* wurtzite CoO(0001) with 5.7 bridging OH per nm² (a model of cobalt's native oxide) versus amorphous SiO2 with 4.1 OH per nm², initial uptake of (1,3-cyclohexadiene)(p-cymene)ruthenium with no inhibitor, precursor at 10 Pa: transition-state theory on HSE06-D3(BJ)//r2SCAN+rVV10 (no better than guessing on published processes) (remark: r2SCAN+rVV10 missed its lab check on sticking probabilities; first steps on ideal surfaces, not a film's selectivity; one patch of a glass that a learned potential made; the limits are for a further step that takes 1 s or no time; the slab has a lower form; this approach missed its lab check on selectivity; uptake on SiO2 may be too low; uptake on oxidised Co is rough) lower limit of log10 of the uptake rate on oxidised Co over that on SiO2 (150 °C) -9.2, lower limit of log10 of the uptake rate on oxidised Co over that on SiO2 (250 °C) -6.7, lower limit of log10 of the uptake rate on oxidised Co over that on SiO2 (350 °C) -5.1, upper limit of log10 of the uptake rate on oxidised Co over that on SiO2 (150 °C) -2.0, upper limit of log10 of the uptake rate on oxidised Co over that on SiO2 (250 °C) 1.7, upper limit of log10 of the uptake rate on oxidised Co over that on SiO2 (350 °C) 4.0